DFT results

RPBE on r²SCAN+rVV10 geometries gives adsorbate-free Cu(110) an electron work function of 4.3 eV.